DFT results

We ran hybrid DFT (HSE06) on a Ca₂CdAsSb(100) slab (Cmc2₁) (8.8 Å film) and found that its conduction band minimum below the vacuum level is 2.85 eV.